compound  space group  theory  wavenumber of the most intense Raman band [1/cm]  area percentage of the strongest Raman peak  differential Raman cross section per unit volume of the strongest line [×10⁻⁹ per cm per sr]  total Raman efficiency S_tot [×10⁻⁹ per cm per sr]  average electronic contribution to the dielectric constant
Ba2InO3Br  P4/nmm  r2SCAN  68  47  120  260  3.97
YAl7N8  Cm  r2SCAN  749  8  22  280  4.62